First-principles data

Ti3NbSi2 [Fmm2, #42] by PBEsol => enthalpy of formation -0.73 eV atom⁻¹
ZrNi3Ge2Si2 [Pm, #6] by HSE06 => enthalpy of formation -0.40 eV atom⁻¹